We ran r²SCAN on Fe3CoB3 (Cmcm) and found that its formation enthalpy is -0.2 eV/atom.
We ran r²SCAN+rVV10 on Mn2Au3Sb3 (P4/mmm) and found that its formation enthalpy is -0.1 eV/atom.
When MoHf₂C₃ (P3̄m1, trigonal) is calculated with r²SCAN, the formation enthalpy is -0.7 eV/atom.
We ran r²SCANh on Be₄MgCaP₄ (P3̄m1, trigonal) and found that its formation enthalpy is -0.7 eV/atom.
When KBC₂O₆ (C2, monoclinic) is calculated with r²SCAN, the formation enthalpy is -1.8 eV/atom.
When Ni3HfO5 (P21/c) is calculated with r²SCAN+U, the formation enthalpy is -2.1 eV/atom.
We ran r²SCAN on Nd2Tb4O8(O2) (P2/m) and found that its formation enthalpy is -3.5 eV/atom.
When TaHfCuTe₅ (R3m, rhombohedral) is calculated with r²SCAN+rVV10, the formation enthalpy is -0.5 eV/atom.
When Sr₅P₂O₂ (Cmmm, orthorhombic) is calculated with r²SCAN, the formation enthalpy is -2.0 eV/atom.
We ran r²SCAN+U on V₃CrO₈ (P1̄, triclinic) and found that its formation enthalpy is -2.4 eV/atom.
We ran PBEsol on NbTiAsSe (Pmc2₁, orthorhombic) and found that its formation enthalpy is -0.9 eV/atom.
When RuNbS₄ (C2/m, monoclinic) is calculated with r²SCAN+rVV10, the formation enthalpy is -0.9 eV/atom.
We ran r²SCAN on Sr2FeTi2N5 (Immm) and found that its formation enthalpy is -1.3 eV/atom.
When SnCrSrAs₂ (C2/m, monoclinic) is calculated with r²SCAN, the formation enthalpy is -0.6 eV/atom.
We ran r²SCAN on NbCu₂LiS₄ (I4̄, tetragonal) and found that its formation enthalpy is -0.9 eV/atom.
When Sc₂Mg₂Se₅ (C2/m, monoclinic) is calculated with r²SCAN+rVV10, the formation enthalpy is -1.7 eV/atom.
We ran r²SCAN on BeZnMgO₃ (C2/c, monoclinic) and found that its formation enthalpy is -2.4 eV/atom.
We ran r²SCAN on InZnGeN₃ (P6₁, hexagonal) and found that its formation enthalpy is -0.2 eV/atom.
We ran r²SCAN+U+rVV10 on TiF4 (P63/m) and found that its formation enthalpy is -3.6 eV/atom. In experiments on TiF4 (Pnma), the formation enthalpy is -1649 kJ/mol (298 K, fluorine bomb calorimetry).
We ran r²SCAN on Zn₂GeN₂ (Pc, monoclinic) and found that its formation enthalpy is -0.1 eV/atom.
We ran r²SCAN+U on TiCaP₂O₆ (P2₁, monoclinic) and found that its formation enthalpy is -2.8 eV/atom.
When Mn₂La₃N₆ (I4/mmm, tetragonal) is calculated with PBEsol, the formation enthalpy is -1.0 eV/atom.
When Ag₂WMg (P4/nmm, tetragonal) is calculated with r²SCAN, the formation enthalpy is 0.1 eV/atom.
We ran r²SCAN on SC16 gallium monoarsenide (Pa3̄, cubic) and found that its formation enthalpy is -0.3 eV/atom. As measured, GaAs (F-43m) has a formation enthalpy of -17 kcal/mol (298 K).
When WCo₃N₅ (Cm, monoclinic) is calculated with r²SCAN, the formation enthalpy is 0.0 eV/atom.
When BiMo₃ (Pmma, orthorhombic) is calculated with r²SCAN+rVV10, the formation enthalpy is 0.0 eV/atom.
When SnCu₂O₄ (I4₁/amd, tetragonal) is calculated with HSE06, the formation enthalpy is -1.0 eV/atom.
We ran r²SCAN on GaAgSiO₅ (Pc, monoclinic) and found that its formation enthalpy is -1.8 eV/atom.
We ran r²SCAN on HfGaLuO₅ (Pnma, orthorhombic) and found that its formation enthalpy is -3.2 eV/atom.
When PbTa2S7 (P21/m) is calculated with r²SCAN+rVV10, the formation enthalpy is -0.8 eV/atom.
We ran r²SCAN on Cr₅Mg₂C₃ (P2₁/m, monoclinic) and found that its formation enthalpy is 0.1 eV/atom.
We ran r²SCAN on wurtsalt ZrZnN₂ (P3m1, trigonal) and found that its formation enthalpy is -1.1 eV/atom.